DFT results

product complex of the gas-phase ligand exchange Rh(Me-amd)(CO)2 + Al(CH3)3 → Rh(CH3)(CO)2 + Al(Me-amd)(CH3)2, singlet; Me-amd: N,N'-dimethylacetamidinate by ωB97X-D3(BJ) => entropy with respect to the infinitely separated reactants (298 K, 1 bar) -200.1 J/(mol K), length of the additional Rh-Al bond between the two reactants 2.46 Å, Mayer bond order (MBO) of the additional Rh–Al bond linking the reactants 0.45, Hirshfeld charge of the first reactant fragment 0.25 e
reactant complex of the gas-phase abstraction Mo((CH3)3CN)2(N(CH3)2)2 + CH3 → Mo((CH3)3CN)2(CH3NCH2)(N(CH3)2) + CH4, in the doublet electronic state by ωB97X-D3(BJ) => entropy with respect to the infinitely separated reactants (298 K, 1 bar) -114.6 J/(mol K), Hirshfeld charge of the first reactant fragment 0.00 e, spin density summed over the first reactant's atoms 0.04
product complex of the gas-phase abstraction Al(CH3CH(CH3)O)(CH3)2 + NH2 → Al(CH3CH(CH3)O)(CH2)(CH3) + NH3, in the doublet electronic state by ωB97X-D3(BJ) => entropy with respect to the infinitely separated reactants (298 K, 1 bar) -154.0 J/(mol K), length of the additional Al-N bond between the two reactants 2.06 Å, Mayer bond order (MBO) of the additional Al–N bond linking the reactants 0.52, Hirshfeld charge of the first reactant fragment -0.15 e, spin density summed over the first reactant's atoms 0.99
product complex of the gas-phase abstraction Ni(tmeda)Cl2 + O → Ni(CH3N(CH3)CH2CHN(CH3)CH3)Cl2 + OH, triplet; tmeda: tetramethylethylenediamine by ωB97X-D3(BJ) => entropy with respect to the infinitely separated reactants (298 K, 1 bar) -108.2 J/(mol K), length of the additional Ni-O bond between the two reactants 1.92 Å, Mayer bond order (MBO) of the additional Ni–O bond linking the reactants 0.64, Hirshfeld charge of the first reactant fragment 0.44 e, spin density summed over the first reactant's atoms 1.94
reactant complex of the gas-phase abstraction TaH3Cp2 + O → TaH2Cp2 + OH, triplet state by ωB97X-D3(BJ) => entropy with respect to the infinitely separated reactants (298 K, 1 bar) -116.1 J/(mol K), length of the additional Ta-O bond between the two reactants 2.09 Å, Mayer bond order (MBO) of the additional Ta–O bond linking the reactants 0.83, Hirshfeld charge of the first reactant fragment 0.32 e, spin density summed over the first reactant's atoms 1.07
the reactant complex of the gas-phase abstraction Ir(Me-amd)(CO)2 + NH2 → Ir(CH3NC(CH2)NCH3)(CO)2 + NH3, doublet; Me-amd: N,N'-dimethylacetamidinate by ωB97X-D3(BJ) => entropy with respect to the infinitely separated reactants (298 K, 1 bar) -119.1 J/(mol K), Hirshfeld charge of the first reactant fragment 0.01 e, spin density summed over the first reactant's atoms 0.01
the reactant complex of the gas-phase protolysis Ga(C2H5)3 + CH3CH2OH → Ga(CH3CH2O)(C2H5)2 + C2H6, singlet by ωB97X-D3(BJ) => entropy with respect to the infinitely separated reactants (298 K, 1 bar) -163.2 J/(mol K), Hirshfeld charge of the first reactant fragment -0.23 e
the reactant complex of the gas-phase ligand exchange HfH2F2 + AlH3 → HfH3F + AlH2F, singlet by ωB97X-D3(BJ) => entropy with respect to the infinitely separated reactants (298 K, 1 bar) -145.2 J/(mol K), length of the additional Hf-Al bond between the two reactants 2.66 Å, Mayer bond order (MBO) of the additional Hf–Al bond linking the reactants 0.50, length of the additional Hf-H bond between the two reactants 2.19 Å, Mayer bond order (MBO) of the additional Hf–H bond linking the reactants 0.28, length of the additional H-Al bond between the two reactants 1.65 Å
the product complex of the gas-phase silylation Ni(CH2CHCH2)Cp + Si2Cl6 → Ni(SiCl3)Cp + SiCl3CH2CHCH2, singlet by ωB97X-D3(BJ) => entropy with respect to the infinitely separated reactants (298 K, 1 bar) -196.2 J/(mol K), Hirshfeld charge of the first reactant fragment 0.09 e
intermediate of the gas-phase ligand exchange Cu(acac)2 + SiCl4 → Cu(acac)Cl + SiCl3OC(CH3)(CHC(CH3)(O)), doublet, with both the old and the new bonds; acac: acetylacetonate by ωB97X-D3(BJ) => entropy with respect to the infinitely separated reactants (298 K, 1 bar) -167.9 J/(mol K), Hirshfeld charge of the first reactant fragment 0.32 e, spin density summed over the first reactant's atoms 0.92
product complex of the vapor-phase ligand redistribution Sn(C2H5)Cl3 + Zn(C2H5)2 → Sn(C2H5)2Cl2 + Zn(C2H5)Cl, 2S+1 = 1 by ωB97X-D3(BJ) => entropy with respect to the infinitely separated reactants (298 K, 1 bar) -181.7 J/(mol K), length of the additional Cl-Zn bond between the two reactants 2.48 Å, Mayer bond order (MBO) of the additional Cl–Zn bond linking the reactants 0.36, Hirshfeld charge of the first reactant fragment -0.20 e
entrance-channel complex of the gas-phase MoBr4 + H2O2 → Mo(OOH)Br3 + HBr protolysis, triplet state by ωB97X-D3(BJ) => entropy with respect to the infinitely separated reactants (298 K, 1 bar) -147.4 J/(mol K), Hirshfeld charge of the first reactant fragment -0.11 e, spin density summed over the first reactant's atoms 1.97